First-principles data

PBEsol run on MnCo₂Ge in Fm-3m, #225, Pd_Ge, sublattice concentration 1/8 finished: substitution energy = 1.62 eV
r2SCAN run on La₃BiO₇ in Cmcm, #63, Ba_La (7-fold site), sublattice concentration 1/12 (remark: doubtful: two programs disagree under PBEsol) finished: substitution energy = 4.57 eV
SevenNet-l3i5 (machine-learned potential) run on CaAgAl6 in P4/mmm, Pb substituting for Al (4-fold site), 1 in 24 finished: substitution energy = 0.71 eV
MACE-MPA-0 (machine-learned potential) run on titanium monosulfide in P-6m2, #187, Br_S, sublattice concentration 1/18 finished: substitution energy = 2.22 eV
HSE06 run on niobium diboride in P-3m1, #164, Se_B, sublattice concentration 1/36 (remark: doubtful: it includes the strain energy of another functional's geometry) finished: substitution energy = 8.23 eV
PET-OMAD-S (machine-learned potential) run on ordered InP₀.₂₅As₀.₅Sb₀.₂₅ in P-4m2, #115, Se_P, sublattice concentration 1/4 finished: substitution energy = -0.58 eV
AM05 run on InAl₅N₃As₃ in Cm, #8, Se_As (site 2 of 3), sublattice concentration 1/9 (remark: doubtful: it includes the strain energy of another functional's geometry) finished: substitution energy = -0.63 eV
r²SCAN+rVV10 run on Cd3HgZn2S6 in P3m1, Te substituting for S (site 5 of 6), 1 in 18 finished: substitution energy = 0.60 eV
PBEsol run on LuVO4 in C2/c, La substituting for Lu, 1 in 4 (remark: doubtful: it relaxed to a cell whose proportions differ from the given one's by over 8%) finished: substitution energy = -0.01 eV
PBEsol run on Ga6Al2As7Sb in Pmm2, S substituting for As (site 3 of 4), 1 in 14 finished: substitution energy = 0.22 eV
PBEsol run on Heusler TiPd2Sn in Fm-3m, Ag substituting for Pd, 1 in 16 finished: substitution energy = 1.23 eV
PBEsol run on InAl₂BN₄ in P-42m, #111, Sc_In, sublattice concentration 1/8 finished: substitution energy = -3.01 eV